## gas-phase dissociative electron attachment e⁻ + GaMe2(OtBu) → GaMe2⁻ + OtBu
PBE0-D3(BJ)//ωB97X-D3(BJ) results
remark: not checked against measurements
thermodynamic threshold energy at 0 K: 3.05 eV

## dissociative electron attachment to gas-phase MoO$_{2}$Cl(OH) yielding O⁻ and MoOCl(OH)
PBE0-D3(BJ)//ωB97X-D3(BJ) results
remark: not checked against measurements
thermodynamic threshold energy at 0 K: 4.71 eV

## gas-phase dissociative ionization e⁻ + Y(vinyl)Cl2 → YCl2 + C2H3⁺ + 2 e⁻
r2SCAN-D4//ωB97X-D3(BJ) results
remark: not checked against measurements
thermodynamic threshold energy at 0 K: 12.09 eV

## the gas-phase dissociative electron attachment e⁻ + SnF2(NH2)2 → SnF2(NH2)⁻ + NH2
CCSD(T)//ωB97X-D3(BJ) results
remark: not checked against measurements
thermodynamic threshold energy at 0 K: -0.09 eV

## gas-phase dissociative electron attachment e⁻ + BuPO3H2 → nBu + PO(OH)2⁻, parent molecule: butylphosphonic acid
B2GP-PLYP-D3(BJ)//ωB97X-D3(BJ) results
remark: not checked against measurements
thermodynamic threshold energy at 0 K: 1.52 eV

## dissociative electron attachment to gas-phase SiH$_{2}$BrI yielding SiHBrI⁻ + H
CCSD(T)//ωB97X-D3(BJ) results
remark: not checked against measurements
thermodynamic threshold energy at 0 K: 1.06 eV

## dissociative electron attachment to gas-phase CoF$_{2}$Cl yielding Cl⁻ and CoF$_{2}$
ωB97M-V//ωB97X-D3(BJ) results
remark: not checked against measurements
thermodynamic threshold energy at 0 K: -1.72 eV

## polar dissociation of an isolated Fe(CO)(NO)$_{2}$ molecule to Fe(NO)$_{2}$⁻ and CO⁺ by electron impact
PBE0-D3(BJ)//ωB97X-D3(BJ) results
remark: not checked against measurements
thermodynamic threshold energy at 0 K: 14.16 eV

## the gas-phase dissociative ionization e⁻ + S(NH2)2 → H2NS⁺ + NH2 + 2 e⁻
ωB97M-V//ωB97X-D3(BJ) results
remark: not checked against measurements
thermodynamic threshold energy at 0 K: 11.21 eV

## gas-phase dissociative ionization e⁻ + GeCl3(NMe2) → GeCl2(NMe2)⁺ + Cl + 2 e⁻
r2SCAN-D4//ωB97X-D3(BJ) results
remark: not checked against measurements
thermodynamic threshold energy at 0 K: 11.12 eV

## EI fragmentation CuCl(C$_{2}$H$_{4}$) + e⁻ → [C$_{2}$H$_{4}$]⁺ + CuCl + 2e⁻ (gas phase)
PBE0-D3(BJ)//ωB97X-D3(BJ) results
remark: not checked against measurements
thermodynamic threshold energy at 0 K: 11.91 eV

## the gas-phase dissociative ionization e⁻ + InMe2(OiPr) → InMe2 + OiPr⁺ (rearranged) + 2 e⁻
ωB97M-V//ωB97X-D3(BJ) results
remark: not checked against measurements
thermodynamic threshold energy at 0 K: 9.02 eV

## gas-phase dissociative electron attachment e⁻ + ZrCpCl → ZrCl + Cp⁻
ωB97M-V//ωB97X-D3(BJ) results
remark: not checked against measurements; a ground state's spin is unsure
thermodynamic threshold energy at 0 K: 3.20 eV

## electron-induced loss of a singly charged iodine cation from gas-phase GaClI leaving neutral GaCl and 2 free electrons
CCSD(T)//ωB97X-D3(BJ) results
remark: not checked against measurements
thermodynamic threshold energy at 0 K: 11.05 eV

## gas-phase ion-pair dissociation e⁻ + GeCl$_{2}$(NH$_{2}$)$_{2}$ → GeCl(NH$_{2}$)$_{2}$⁺ + Cl⁻ + e⁻
CCSD(T)//ωB97X-D3(BJ) results
remark: not checked against measurements
thermodynamic threshold energy at 0 K: 7.42 eV

## gas-phase ion-pair formation e⁻ + Mo(NtBu)H → Mo(NtBu)⁺ + H⁻ + e⁻
CCSD(T)//ωB97X-D3(BJ) results
remark: not checked against measurements; some of this molecule's thresholds have a large triples correction
thermodynamic threshold energy at 0 K: 8.21 eV

## dissociative electron attachment to gas-phase TiH$_{3}$Cl yielding TiH$_{3}$⁻ + Cl
CCSD(T)//ωB97X-D3(BJ) results
remark: not checked against measurements
thermodynamic threshold energy at 0 K: 3.45 eV

## gas-phase dissociative ionization e⁻ + SnCl4(SMe2) → SnCl3(SMe2) + Cl⁺ + 2 e⁻
B2GP-PLYP-D3(BJ)//ωB97X-D3(BJ) results
remark: not checked against measurements
thermodynamic threshold energy at 0 K: 16.23 eV

## electron-impact cracking of Ir(O)H$_{2}$ gas to IrH$_{2}$⁺ + O + 2e⁻
B2GP-PLYP-D3(BJ)//ωB97X-D3(BJ) results
remark: not checked against measurements
thermodynamic threshold energy at 0 K: 13.49 eV

## electron-induced loss of a singly charged chlorine cation from gas-phase GeCl(OH)$_{2}$ leaving neutral Ge(OH)$_{2}$ and 2 free electrons
PBE0-D3(BJ)//ωB97X-D3(BJ) results
remark: not checked against measurements
thermodynamic threshold energy at 0 K: 14.94 eV

## electron-induced loss of a singly charged hydrogen cation from gas-phase Si$_{3}$H$_{8}$ leaving neutral SiH(SiH$_{3}$)$_{2}$ and 2 free electrons
r2SCAN-D4//ωB97X-D3(BJ) results
remark: not checked against measurements
thermodynamic threshold energy at 0 K: 17.08 eV

## gas-phase ion-pair formation e⁻ + As(SiMe3)Cl2 → As(SiMe3)Cl⁺ (rearranged) + Cl⁻ + e⁻
B2GP-PLYP-D3(BJ)//ωB97X-D3(BJ) results
remark: not checked against measurements
thermodynamic threshold energy at 0 K: 7.45 eV

## gas-phase dissociative electron attachment e⁻ + WEtF5 → WF5 + C2H5⁻
r2SCAN-D4//ωB97X-D3(BJ) results
remark: not checked against measurements
thermodynamic threshold energy at 0 K: 2.50 eV

## dissociative electron attachment to gas-phase CrO$_{2}$F$_{2}$ yielding CrOF$_{2}$⁻ + O
ωB97M-V//ωB97X-D3(BJ) results
remark: not checked against measurements; unsure, as CCSD(T) disagrees; the double hybrid and the other functionals disagree
thermodynamic threshold energy at 0 K: 0.98 eV

## dissociative electron attachment to gas-phase WClBr$_{2}$ yielding Br⁻ and WClBr
B2GP-PLYP-D3(BJ)//ωB97X-D3(BJ) results
remark: not checked against measurements; a ground state's spin is unsure
thermodynamic threshold energy at 0 K: 0.69 eV

## the gas-phase dissociative ionization e⁻ + nPrNH2 → NH2CH2CH2 + CH3⁺ + 2 e⁻, parent molecule: propylamine
CCSD(T)//ωB97X-D3(BJ) results
thermodynamic threshold energy at 0 K: 13.58 eV

## gas-phase dissociative electron attachment e⁻ + HfBr(NMe2)3 → Hf(NMe2)3⁻ + Br
B2GP-PLYP-D3(BJ)//ωB97X-D3(BJ) results
remark: not checked against measurements
thermodynamic threshold energy at 0 K: 4.91 eV

## the gas-phase ion-pair formation e⁻ + WO(NMe2) → WO⁺ + NMe2⁻ + e⁻
r2SCAN-D4//ωB97X-D3(BJ) results
remark: not checked against measurements
thermodynamic threshold energy at 0 K: 11.05 eV

## gas-phase ion-pair formation e⁻ + BCl2(NMe2) → BCl(NMe2)⁺ + Cl⁻ + e⁻
ωB97M-V//ωB97X-D3(BJ) results
remark: not checked against measurements
thermodynamic threshold energy at 0 K: 7.93 eV

## the gas-phase dissociative electron attachment e⁻ + Nb(NtBu)Br2 → Nb(NtBu)Br + Br⁻
B2GP-PLYP-D3(BJ)//ωB97X-D3(BJ) results
remark: not checked against measurements
thermodynamic threshold energy at 0 K: 1.20 eV

## reaction Cu(O$_{2}$CH)(g) + e⁻ → Cu⁺(g) + O$_{2}$CH⁻(g) + e⁻
ωB97M-V//ωB97X-D3(BJ) results
remark: not checked against measurements
thermodynamic threshold energy at 0 K: 7.89 eV

## dissociative electron attachment to gas-phase ZnI$_{2}$ yielding ZnI⁻ + I
PBE0-D3(BJ)//ωB97X-D3(BJ) results
remark: not checked against measurements
thermodynamic threshold energy at 0 K: 0.94 eV